DFT results

[DD-PBE0 on HSE06 geometries] wurtzite AlN (P63mc), Ga on Al's site next to Ti on Al's site, charge 0, spin 1/2, about C1 symmetry, nucleus: Al with 4 N at 1.86 to 1.90 Å, 3.17 Å from the atom with the most spin (remark: the isotropic part lacks core polarization): a_iso(²⁷Al) = 15.1 MHz, ²⁷Al dipolar hyperfine coupling b (A∥ = a_iso + 2b) = 1.19 MHz